Hg₂MgZn₃S₆ (mercury magnesium zinc sulfide) (Pm) | DFT-PBEsol | volume per atom: 21.8 Å³ per atom
VAu (P4/mmm), +3% uniaxial strain along [001], other dimensions held | DFT-r2SCAN | calculated E_gap: 0.00 eV